Calculated properties

According to G0W0@ωB97X-D3(BJ)//ωB97X-D3(BJ), gaseous ZrS2 (name: zirconium disulfide) (remark: not checked against measurements) has an ionisation energy of occupied level 1, counted from the highest, degenerate levels grouped of 8.4 eV, an ionisation energy of occupied level 2, counted from the highest, degenerate levels grouped of 9.3 eV, an ionisation energy of occupied level 3, counted from the highest, degenerate levels grouped of 9.5 eV, an ionisation energy of occupied level 4, counted from the highest, degenerate levels grouped of 9.9 eV, an ionisation energy of occupied level 5, counted from the highest, degenerate levels grouped of 10.2 eV and an ionisation energy of occupied level 6, counted from the highest, degenerate levels grouped of 18.9 eV.

According to G0W0@ωB97X-D3(BJ)//ωB97X-D3(BJ), gaseous Si(NMe2)2(OMe) (name: bis(dimethylamido)(methoxo)silicon) (remark: not checked against measurements) has an ionisation energy of occupied level 1, counted from the highest, degenerate levels grouped of 7.1 eV, an ionisation energy of occupied level 2, counted from the highest, degenerate levels grouped of 8.7 eV, an ionisation energy of occupied level 3, counted from the highest, degenerate levels grouped of 9.2 eV, an ionisation energy of occupied level 4, counted from the highest, degenerate levels grouped of 10.9 eV, an ionisation energy of occupied level 5, counted from the highest, degenerate levels grouped of 11.2 eV and an ionisation energy of occupied level 6, counted from the highest, degenerate levels grouped of 11.4 eV.